Calculations on a N-on-Ga antisite in wurtzite GaN (charge -1, spin 1/2, about Cs symmetry, nucleus: Ga with 4 N at 1.93 to 2.14 Å, 3.08 Å from the atom with the most spin, mean of 2 alike) with HSE yield a nuclear quadrupole coupling constant (NQCC) of gallium-69 of 24.2 MHz, a nuclear quadrupole coupling asymmetry η of 0.76, a Voronoi spin population of the atom of 0.005 electrons, a N$_{s}$↑ − N$_{s}$↓ in the atom's PAW sphere of 0.001 electrons, a local p-channel spin population (PAW-sphere projection) of 0.001 electrons and a d contribution to the site's PAW-sphere spin magnetisation of 0.001 electrons.

Calculations on a defect pair of a vacancy on the O sublattice and a Li dopant on a Zn site in InGaZnO$_{4}$ in P2/m (Ga and Zn ordered in rows, charge 0, spin 1/2, on the O site with 3 In and 1 Zn at a mean 2.12 Å, about Cs symmetry, nucleus: Ga with 5 O at 1.86 to 2.14 Å, 3.61 Å from the atom with the most spin, mean of 2 alike) with DD-PBE0 on HSE06 geometries (remark: this charge is never the stable one) yield a nuclear quadrupole coupling constant (NQCC) of gallium-69 of 14.6 MHz and a Voronoi spin population of the atom of 0.005 electrons.

Calculations on Zn on Ga's site in β-Ga2O3 in C2/m (charge 0, spin 1/2, on the Ga site with 4 O at a mean 1.84 Å, about Cs symmetry, nucleus: Ga with 6 O at 1.92 to 2.08 Å, 2.05 Å from the atom with the most spin, mean of 2 alike) with HSE yield a nuclear quadrupole coupling constant (NQCC) of gallium-69 of 14.3 MHz, a nuclear quadrupole coupling asymmetry η of 0.61, a Voronoi spin population of the atom of -0.006 electrons, a N$_{s}$↑ − N$_{s}$↓ in the atom's PAW sphere of -0.003 electrons, a local p-channel spin population (PAW-sphere projection) of -0.006 electrons and a d contribution to the site's PAW-sphere spin magnetisation of -0.001 electrons.